DFT results

1. Al$_{2}$BaO$_{6}$Ti (P4/mmm): LAK hole mass (harmonic mean over directions) 2.017 m_e
2. COTe (R3m), uniaxial [11$\bar{2}$0] strain of +2%, laterally clamped: vdW-DF-cx (remark: doubtful) hole mass (harmonic mean over directions) 1.630 m_e
3. C$_{14}$H$_{8}$S$_{2}$ (P2$_{1}$/c): r2SCAN+D3(BJ) (remark: doubtful) hole mass (harmonic mean over directions) 5.666 m_e
4. Al$_{2}$BIn$_{2}$N$_{5}$ (I$\bar{4}$m2): r2SCAN+rVV10 (remark: doubtful) hole mass (harmonic mean over directions) 0.496 m_e
5. Cs$_{2}$PbS$_{4}$Zn$_{2}$ (C2/m), (001)-plane biaxial strain: +1.6%, cell clamped out of plane: r²SCAN hole mass (harmonic mean over directions) 1.238 m_e, median energy of the optical transitions 5.582 eV, energy relative to the unstrained cell 2.887 meV/atom, mean in-plane stress, positive in tension 1.150 GPa
6. GaO$_{2}$SbSe (P4mm): rMGGAC hole mass (harmonic mean over directions) 0.704 m_e
7. ScGe2SbTe5 (P3m1), at 3 GPa: LDA (remark: doubtful: the gap is so narrow that the bands may be inverted) hole mass (harmonic mean over directions) 0.086 m_e
8. Cl$_{2}$OZn$_{2}$ (Fddd), +0.5% uniaxial strain parallel to [001]: r²SCAN (remark: doubtful) hole mass (harmonic mean over directions) 1.284 m_e
9. Cs$_{2}$H$_{2}$SSe (P$\bar{1}$), under an applied pressure of 1.5 GPa: r²SCAN hole mass (harmonic mean over directions) 0.867 m_e, median energy of the optical transitions 8.007 eV
10. GeSe$_{2}$ (P4$_{1}$2$_{1}$2), applied [100]–[001] shear of +4.5%: r²SCAN hole mass (harmonic mean over directions) 0.693 m_e, median energy of the optical transitions 4.741 eV, energy relative to the unstrained cell 3.992 meV/atom, shear stress 1.018 GPa
11. corundum-type In2O3 (R-3c), -1.5% uniaxial strain along [1-100]: r²SCAN (remark: doubtful) hole mass (harmonic mean over directions) 1.511 m_e
12. Ge$_{3}$Se$_{3}$SnTe (Pm): r2SCAN+rVV10 hole mass (harmonic mean over directions) 0.384 m_e
13. HfO$_{7}$Sr$_{3}$Zr (I4mm): revTPSS hole mass (harmonic mean over directions) 1.354 m_e
14. wurtzite-stannite Cu$_{2}$MgS$_{4}$Si, (100)-plane biaxial strain: +0.75%: PBEsol hole mass (harmonic mean over directions) 0.756 m_e, energy relative to the unstrained cell 0.726 meV/atom, mean in-plane stress, positive in tension 0.919 GPa
15. C$_{2}$CaO$_{6}$Pb (R$\bar{3}$): SCAN hole mass (harmonic mean over directions) 3.093 m_e, median energy of the optical transitions 8.204 eV
16. Al8PAs3Sb4 (C2), +1.5% uniaxial strain along [010]: r²SCAN hole mass (harmonic mean over directions) 0.247 m_e, energy relative to the unstrained cell 1.255 meV/atom, uniaxial stress, positive in tension 1.072 GPa